At the r2SCAN meta-GGA level, Ba2LaBiO6 in C2/m, #12 shows a bulk elastic modulus of 115 GPa.